[LAK on r2SCAN geometries] amorphous 10:1:1 indium-gallium-zinc oxide, O atom (bonded to 3 In and 1 Zn; 3.32 Å from the defect) at an O vacancy with one H 2.6 Å away (charge -1; as H on metal; the missing O was bonded to 3 In; the metals nearest to the vacant site are In at 1.9 Å, In at 2.2 Å, In at 2.3 Å, In at 2.9 Å and Zn at 3.2 Å) (remark: such values missed their lab check; a learned potential made the glass; it may ionize in a larger cell; metals trap two of the electrons, and in HSE06 such forms are almost never as stable as charge +1): electric quadrupole coupling constant C_Q of the O-17 nucleus = 1.46 MHz
[r2SCAN meta-GGA] RuAl in Pm-3m, V migration by the vacancy mechanism, on Al's site, paired with a vacancy of Al (remark: this method missed its lab check; a lower, disordered structure isn't counted; a lower path may be missing; the vacancy wasn't relaxed in its final electronic state): Q at fixed vacancy concentration = 3.72 eV
[PBEsol ΔSCF on r2SCAN+rVV10 geometries] bare Cu(100) surface, C atom (in CO; bonded to O, and to 4 Cu of the surface) of reacted W(CO)6 (split into C5O5W (on Cu) and CO (on Cu)), surface coverage 0.99 nm⁻² (remark: its lab check passed, but had no case like this; other products may be lower): C 1s core-level binding energy relative to EF (calibrated against one experimental peak) = 285.58 eV
[HSE06 hybrid DFT] gallium nitride (GaN), Mg incorporated on the Ga sublattice neighboring Cd incorporated on the Ga sublattice, global-minimum configuration found for each charge state (remark: not checked against measurements): defect relaxation volume for q = 0 = 11.9 Å^3, rate of change of formation energy with (001) in-plane biaxial tensile strain at charge 0 = -263 meV/%, strain sensitivity of the defect formation energy under [100] uniaxial tensile stress, signed minimum over orientations (q = 0) = -124 meV/%, dE_f/dε for uniaxial stress ∥ [100] (ε > 0 in tension, q = 0, max. over orientations) = -72 meV/%